HSE predicts that a Li_Zn-F_i pair in indium gallium zinc oxide InGaZnO4 (P2/m, no. 10) (cation-ordered phase, lowest-total-energy configuration at each defect charge) (remark: the pair may not be bound; not checked against measurements) has a ΔE_f (q = -2, E_F = E_VBM) at a hydrostatic volume change ΔV/V_0 = -1.5% of 77 meV, a ΔE_f (q = -2, E_F = E_VBM) at a hydrostatic volume change ΔV/V_0 = +1.5% of -100 meV, an E_form(ε_biax = -2%) − E_form(ε_biax = 0), (001) plane, q = -2, E_F = E_V of 461 meV, an E_form(ε_biax = +2%) − E_form(ε_biax = 0), (001) plane, q = -2, E_F = E_V of -548 meV, a ΔE_f (q = -2, E_F = E_VBM) at -1% strain under uniaxial stress along [100] of 59 meV and a ΔE_f (q = -2, E_F = E_VBM) at +1% strain under uniaxial stress along [100] of -61 meV.

HSE06+rVV10 on r2SCAN+rVV10 geometries gives Co adatom on a free-standing 1H-WS2 monolayer containing a single top-layer S vacancy (remark: not checked against measurements) an energy barrier for penetration through the sheet from above, measured from the landing site of 4.87 eV and a through-sheet diffusion barrier from below, starting at the landing site of 3.39 eV.

HSE gives V_O near the SiO2/4H-SiC(11-20) interface (within a-SiO2, 2.2 Å beyond interface 2, first shell of 2 Si) (remark: one site in one model; not converged with the cell's size; this method missed its lab check) a defect effective U parameter centered on charge state +1 of -2.13 eV.

rev-vdW-DF2 predicts that the surface dissociation step CH3CHCH* + * → CH3CCH* + H* on Hf/N-terminated HfN(100) (remark: the program warned about an electronic state) has a TS C···H distance (bond cleavage) of 1.61 angstrom, a ν_imag of the transition state (magnitude, slab frozen) of 754 1/cm, a net atomic Bader charges summed over the adsorbate in the transition state of -1.37 e and a ΔZPE‡ (forward) of -0.16 eV.